DFT results

Within r2SCAN, interstitial Na in C (Fd-3m) (charge -1) is found to have a Na self-force constant along the softest principal axis of 34.1 eV/Å², an intermediate principal on-site spring constant k_mid of sodium of 40.0 eV/Å² and a maximum principal value of the onsite force-constant tensor Φ_ii of the sodium atom of 76.4 eV/Å².